tetragonal barium telluride BaTe₃ in P-42₁m, no. 113 by DFT (PBEsol) -> V/N 33.0 Å³ per atom
monoclinic tantalum vanadium oxide TaVO₅ in P2₁/m, no. 11, (010) surface plane, 9.4 Å thin film by PET-MAD-S 1.6 (machine-learned potential) -> surface formation energy 0.73 J m⁻²